Simulation summary

Calculations on MgPbSSe (C2/m) with r2SCAN+rVV10+SOC yield a heat of formation of -1.0 eV atom⁻¹.